With harmonic transition-state theory on r²SCAN+rVV10//rev-vdW-DF2, we obtain for the surface reaction AlFI2_ads → AlI2_ads + F_ads on RhAl(110), Al/Rh termination (remark: the same calculation in rev-vdW-DF2 missed its lab check on barriers; a bond is so stretched that an adsorbate may be little more than its pieces; only an estimate, as no saddle converged) a log10 of the forward rate constant in s⁻¹ (200 °C) of -3.4, a log10 of the forward rate constant in s⁻¹ (300 °C) of -0.6 and a log10 of the forward rate constant in s⁻¹ (400 °C) of 1.3.